Computed values

We ran GGA-PBEsol on W substituting for Hg in zinc-blende HgSe (F-43m) (1 in 16) and found that its substitution energy is 2.5 eV.
We ran r²SCAN on a (0 0 1) slab of manganese disilicide (No. 139) (d_slab = 7.3 Å) (remark: doubtful) and found that its surface energy σ is 2.1 J/m2.
When a Sb atom occupying a Mg lattice site (SbMg) in magnesium titanium oxide Mg₆TiO₈ (No. 225) (1 out of 24) is calculated with MS-B86bl (remark: doubtful: it includes the strain energy of another functional's geometry), the substitution energy is 7.2 eV.
When a Pb atom occupying an In lattice site (PbIn) in beta-W-type Nb₃In (1 out of 8) is calculated with GGA-PBEsol, the DOS near E_F (about ±0.4 eV) is 1.292 states/eV per atom.